crystal	symmetry	system	method	remark	result
N-decorated O vacancy near the interface of amorphous HfO2 on amorphous SiO2 (interface model 2)	-	within non-crystalline HfO2, 1.0 Å from interface no. 1	r²SCAN	one site in one model; the same calculation in HSE06 missed its lab check	(+2/0) charge transition level above the VBM of amorphous HfO2 1.09 eV; (0/-1) charge transition level above the VBM of amorphous HfO2 1.25 eV
tetragonal strontium titanate	I4/mcm, tetragonal	tungsten at the titanium position (W_Ti), charge +1, spin 1/2, about C1 symmetry, nucleus: Ti with 6 O at 1.88 to 2.02 Å, 3.92 Å from the atom with the most spin	HSE	hardly checked against measurements for such a metal; much of the isotropic part may be the PAW potential's error; some of the distortion may be the host's own; the orbital term is left out, and may be large	isotropic part of the ⁴⁷Ti hyperfine tensor 4.36 MHz
the gas-phase ligand exchange Ti(CH3)Cl3 + AlCl3 → TiCl4 + Al(CH3)Cl2	-	-	ωB97X-D3(BJ)	-	Ti–C interatomic distance for the bond that reacts in the first reactant 2.01 angstrom; Mayer bond order (MBO) of the reactive Ti–C bond in the first reactant 1.20; net charge on the Ti atom in reactant 1 by Hirshfeld partitioning 0.45 e; r(Al-Cl) for the reacting bond of reactant 2 2.07 angstrom; Mayer bond order of the second reactant's reacting aluminum–chlorine bond 1.27; q_Hirshfeld(Al) in reactant 2 0.54 e
bare Ta(110)	-	ordered monolayer of the alkyne C20H38 (R-C≡CH → RCC* + ½ H2, R = octadecyl), 4.35 molecules per nm², 1 per cell	rev-vdW-DF2	this kind of calculation missed its lab check; such tilts were far too large	polar angle of the tail axis measured from the substrate normal 38 deg
wurtzite AlN	P63mc	Ca on Al's site next to Mg on Al's site, charge -1, spin 1/2, about Cs symmetry, nucleus: Al with 4 N at 1.86 to 1.89 Å, 1.86 Å from the atom with the most spin, mean of 2 alike	DD-PBE0 on HSE06 geometries	the isotropic part lacks core polarization	²⁷Al isotropic hyperfine coupling constant -29.1 MHz; ²⁷Al anisotropic hyperfine constant b (A∥ = a + 2b) 0.99 MHz
a-In–Ga–Zn–O with cation ratio In:Ga:Zn = 2:1:2	-	O vacancy holding one H (charge 0; as H on metal; the missing O was bonded to 1 In and 3 Zn; nearest metals Zn at 1.8 Å, Zn at 2.3 Å, Zn at 2.3 Å, In at 3.1 Å and Zn at 3.6 Å)	r²SCAN	not checked against measurements; a learned potential made the glass; this form is never the stable one in HSE06	standard deviation of the full EPR spectrum due to In, Ga and H hyperfine splittings 562.4 mT; rms width of the whole ESR spectrum from In, Ga and H hyperfine coupling with the dominant nucleus omitted 9.2 mT; effective fraction of the ~160-atom cell over which the spin is delocalised (participation ratio) 0.035
alpha-arsenic telluride	-	iridium at the arsenic position (Ir_As), 4i site, CN = 6 (Te), mean d = 2.87 Å	r²SCAN+rVV10	-	Q_Bader(Ir), q = 0 -0.30 e
Bi/β-Mo2N(001) (single adatom, clean surface)	-	not reacted with the substrate	r²SCAN+rVV10	this method missed its lab check; the slab's magnetism may be an artefact	adsorption energy relative to the isolated gas-phase atom (positive = exothermic) 4.18 eV
reaction AlH(iPr-amd)* → Al(iPr-amd)* + H* on Al/Cu-terminated θ-CuAl2(101)	-	iPr-amd: N,N'-diisopropylacetamidinate	RPBE//rev-vdW-DF2	-	Ea from the adsorbed reactant 0.38 eV
theta-alumina	-	molybdenum interstitial migration, path: the lowest for long-range travel along one line, charge +2	r²SCAN	a rival form or path lies close; the supercell may bias an open shell's anisotropy; not checked against measurements	migration barrier at a hydrostatic volumetric strain of -1.5% 0.902 eV; migration barrier at a hydrostatic volumetric strain of +1.5% 0.796 eV; migration barrier Em (ε_biaxial = +2%, (001) plane) 0.139 eV; Em under [100] uniaxial stress at -1% strain 0.999 eV; Em under [100] uniaxial stress at +1% strain 0.712 eV
H at an interstitial site in amorphous In-Ti oxide (In:Ti = 5:1 at. ratio)	-	-	r²SCAN	a learned potential made the glass; not checked against measurements; some of its traps are shallow in r2SCAN, and may ionise in a larger cell	inter-site SD of the energy change on going from the hydride to a hydroxyl beside two trapped electrons at net charge -1 0.43 eV
cleavage of Si3H8* into SiH3SiH2SiH2* and H* on CsCl-structured RuSi(110) with Ru/Si termination and 14.4 preadsorbed Si per nm²	-	cell cross-section 0.97 nm^2	optB88-vdW//rev-vdW-DF2	the same calculation in rev-vdW-DF2 missed its lab check on clean surfaces' barriers; the clean surface was searched harder than the layer; it binds differently on the clean surface	transition-state energy relative to that on the clean surface, both referenced to the gas phase 2.95 eV
aqueous-phase [WF2(OH)3(H2O)]−	-	octahedral, spin multiplicity 3	ωB97M-V/SMD//B3LYP-D4 with no outer waters	-	intrinsic atomic orbital partial charge on tungsten 1.78 e; average IAO charge per F ligand -0.70 e; mean partial charge per coordinated hydroxide in the intrinsic atomic orbital basis -0.51 e; IAO charge on the water ligand 0.15 e; q_IAO(most positive H) 0.432 e; integrated spin density on W 1.83
extra W atom in porous OSG (SiCOH) with CH3:Si = 2:3	-	defect charge 0, energetically preferred site of each cell, arithmetic mean over cells	r²SCAN	not checked against measurements; the glass is a bond-switching model	solution energy relative to bulk W 5.13 eV; solution energy relative to an isolated W atom -2.80 eV
a-In–Ga–Zn–O with cation ratio In:Ga:Zn = 3:1:1	-	Ga atom (bonded to 4 O; 3.35 Å from the defect) at interstitial H (charge -1; as H on metal; nearest metals In at 1.8 Å, In at 1.9 Å, In at 3.1 Å, In at 3.3 Å and Ga at 3.4 Å)	r²SCAN	not checked against measurements; a learned potential made the glass; usually not the lowest form at this charge; without the cell's charged background, about 0.2 eV higher per unit of positive charge; with the core hole its sign may differ	Ga 1s binding energy shift in the initial-state approximation, relative to the Ga mean in the pristine film -0.28 eV; initial-state Ga 1s core-level binding energy shift relative to the same atom in the defect-free structure -0.10 eV
gaseous Ni(CH3N(CH3)NH)(tmeda)Cl	-	tmeda: tetramethylethylenediamine	r²SCAN-D4//ωB97X-D3(BJ)	a ground state's spin is unsure	ES − ET -12.5 kJ/mol
Sr/Ti co-substituted AlN in the layered hexagonal phase, kept flat, with cation-site fractions of 4.17% and 4.17%, respectively	-	no applied stress, one SQS realization with cell contents Al44Sr2Ti2N48	r²SCAN	not checked against measurements	relative energy (wurtzite phase = 0) 246.6 meV per formula unit
gaseous SiF(OMe)	-	name: fluoro(methoxo)silicon	binary-encounter-Bethe (BEB) theory on G0W0 levels//ωB97X-D3(BJ)	not checked against measurements	total cross section for ionization by electron impact at 12 eV 0.248 Å²; total cross section for ionization by electron impact at 15 eV 0.990 Å²; total cross section for ionization by electron impact at 20 eV 2.66 Å²; total cross section for ionization by electron impact at 30 eV 5.40 Å²; total cross section for ionization by electron impact at 50 eV 7.85 Å²; total cross section for ionization by electron impact at 70 eV 8.56 Å²
substitutional N on an O site near the amorphous Al2O3/amorphous InGa3Zn2O8 interface	-	mixed Al/Ga coordination (2 Al, 1 Ga), 1.2 Å inside a-Al2O3 from interface 1	HSE	one site in one model; a metastable level; not converged with the cell's size; this method missed its lab check	(+2/+1) charge transition level above the VBM of amorphous InGa3Zn2O8 1.44 eV; E_CBM(a-InGa3Zn2O8) − ε(+2/+1) 1.42 eV; (+2/+1) charge transition level above the VBM of amorphous Al2O3 1.16 eV; E_CBM(a-Al2O3) − ε(+2/+1) 4.28 eV
a single Zr adatom at a close-packed step of Ni(100)	-	-	transition-state theory on RPBE	the same calculation in r2SCAN+rVV10 missed its lab check on barriers; the adatom is metastable, as it's lower once it enters or rearranges the surface	hop frequency per pathway along the bottom of the step at 25 °C 2.2e+07 s⁻¹; hop frequency per pathway along the bottom of the step at 100 °C 2.2e+08 s⁻¹; hop frequency per pathway along the bottom of the step at 250 °C 3.1e+09 s⁻¹; hop frequency per pathway along the bottom of the step at 400 °C 1.4e+10 s⁻¹
rutile germanium dioxide	P4_2/mnm, tetragonal	germanium vacancy defect (Vac_Ge), M_tot = 2 μ_B at q = 0, M_tot = 1 μ_B at q = -1	HISS	the same atoms are lower as another defect; such values missed their lab check	vertical photoluminescence energy for electron capture at charge 0 1.12 eV; vertical absorption energy for exciting an electron from the defect at charge -1 to the conduction band 4.09 eV; Eem for hole capture at q = -1 (vertical, if radiative) 0.95 eV; vertical valence-band-to-defect transition energy, initial charge 0 3.92 eV
Ge-N bond-breaking reaction in wet etching of an oxidized germanium nitride surface (modeled as the cluster GeF3-NHGe(OH)3) by aqueous OH⁻	-	3 additional explicit H₂O, etchant at 1 mol L⁻¹, alternative pathway (associative) rather than the lowest found	LC-ωPBE-D3(BJ)/SMD//B3LYP-D4	this method missed its lab check; rough, as a constrained structure stands in for a saddle	free energy of activation ΔG_act (25 °C, max. rise from reactants or any prior minimum) 41.7 kJ/mol
palladium monosilicide	Pnma, orthorhombic	freestanding 1.21 nm thick membrane with (010) surface orientation, made, 7 atomic layers thick, [100] transport direction, T = 300 K	PBEsol on rescaled r²SCAN geometries	not checked against measurements	ballistic-limit G/W 8.84 G₀/nm; specific ballistic conductance Gb/A 0.571 ×10¹⁵ S/m²; ballistic conductance per unit area relative to bulk 0.944; bulk-normalized conductivity (CRTA, same τ as bulk) 0.626
W-substitutional As in freestanding ML 2H-WSe2	-	-	r²SCAN+rVV10	a lower bound, as the guest's own compounds aren't counted; not checked against measurements	formation enthalpy of the neutral defect in the W-rich limit, with the As chemical potential set by solid As 4.44 eV; formation enthalpy of the neutral defect in the Se-rich limit, with the As chemical potential set by solid As 2.81 eV
aqueous reaction SiF3-N(SiH3)2 + HF2⁻ (Si–N scission, SiN_x cluster model)	-	6 additional explicit H₂O, etchant at 1 mol L⁻¹, associative reaction path	ωB97M-V/C-PCM//B3LYP-D4	this method missed its lab check	Gibbs free energy of the fourth transition state (Si-N bond cleavage) relative to the separated reactants at 25 °C -44.6 kJ/mol; Gibbs free energy of the product complex relative to the separated reactants at 25 °C -55.7 kJ/mol
reaction AlH3(N(CH3)3)* → AlH3* + N(CH3)3* on Al/Sc-terminated Al3Sc(111) precovered with 3.4 N(CH3)2 per nm²	-	cell cross-section 1.16 nm^2	harmonic transition-state theory on RPBE//rev-vdW-DF2	the layer rearranges into a higher form than its reference, and a lower one may exist; an adsorbed state may be short-lived; only an estimate, as no saddle converged; may be too fast, as any rise to the separated fragments isn't counted; the reactant is unbound in this method, so this means little	log10(k1/s⁻¹), forward step, T = 200 °C 11.3; log10(k1/s⁻¹), forward step, T = 300 °C 11.7; log10(k1/s⁻¹), forward step, T = 400 °C 12.0
grain-boundary Zn in bcc Mo (Σ5 (001) twist)	-	substituted for Mo, areal solute concentration 2.01 atoms/nm²	PBEsol + Landauer transport	the same calculation in r2SCAN missed its lab check on pure metals' clean boundaries; may not be converged	solute-induced increase in specific grain boundary resistance 0.040 fΩ m²; specific resistance 1.11 fΩ m²; mean electron reflection probability 58.6 %; G/A (Landauer) 0.5277 ×10¹⁵ S/m²
ZrAl	Cmcm, orthorhombic	O at a vacancy of Al near Al on Zr's site	r²SCAN	may depend on the cell's size	O offset from the closest perfect-lattice Al site 1.12 angstrom
outward diffusion of F at the Mo/Si-terminated tetragonal MoSi2(110) surface	-	the most weakly bound atom of an adsorbed layer of 9.3 F atoms/nm² (5 per cell), with the others left on the surface, from its most stable site 2.15 to 4.3 Å deep to that on the surface	RPBE on rescaled rev-vdW-DF2 geometries	not checked against measurements; metastable, as a structure with a displaced host atom lies lower; a lower route may have been missed; the saddle leads to a state with another adatom moved; not the effective barrier, as the route passes a lower minimum that would trap the atom	transition-state energy relative to the initial state, excluding zero-point energy -0.02 eV
pre-reactive complex for gas-phase ligand exchange between NiHCl and BH3 to form NiH2 and BH2Cl	-	triplet electronic state	r²SCAN-D4//ωB97X-D3(BJ)	not checked against measurements	enthalpy minus the summed enthalpies of the isolated reactants, all at 298 K -243.5 kJ/mol
OsAl	Pm-3m, cubic	bromine in an interstitial position (Br_i), at 1 bar Br2, assuming no compound formation	r²SCAN+rVV10 on rescaled r²SCAN geometries	not checked against measurements; the small cell strains the interstitial, raising its energy	log10 of the bromine solubility (atoms per host atom) at 100 °C -115.7; log10 of the bromine solubility (atoms per host atom) at 400 °C -66.4; log10 of the bromine solubility (atoms per host atom) at 800 °C -43.5
gaseous YCl2(NMe2)⁺	-	doublet, cation of: dichloro(dimethylamido)yttrium	ωB97X-D3(BJ)	-	center-to-ligand Y-Cl separation 2.382 angstrom; Y-N internuclear distance 2.344 angstrom; Cl-Y-Cl bond angle 120 deg; smallest angle between Y–Cl and Y–N bonds at the same Y atom 101 deg; maximum Cl–Y–N valence angle 102 deg